Simulation summary

* MgZn2SeTe2 in P3m1: PET-MAD-S 1.6 (machine-learned potential) volume 28.1 Å³ per atom